C3BrN (P2_1/m), under 4 GPa by DD-r2SCANH => computed bandgap 5.0 eV
SrGaAlSe4 (P4/nbm) by SG4 => computed bandgap 1.7 eV